Simulation summary

formula & symmetry & method & remark & MgCd4O5–MgHg4O5 mixing energy (I-4 endmembers as reference) [meV/atom] \\
\hline
triclinic ordered Mg0.2Cd0.4Hg0.4O & P1 & HSE06 & doubtful: the cell and its end members may not have kept one structure & -5.051 \\